When the recoil ejection of GeCl from the surface of Cl-covered Si0.5Ge0.5(100)(2×1) (two Cl per dimer, one on each atom) (kick 25° from the outward normal at a random open azimuth to the group GeCl as a whole, which has 2 Ge-Ge and 1 Ge-Si bonds to the surface and whose Ge lies 2.05 Å below the highest atom, 1.22 nm² cell at 0 K) is calculated with r²SCAN molecular dynamics (remark: not checked against measurements), the estimated outward kinetic energy of the ejected GeCl after a recoil of 7.157 eV is 0.35 eV and the estimated outward kinetic energy of the ejected GeCl after a recoil of 8.161 eV is 1.34 eV.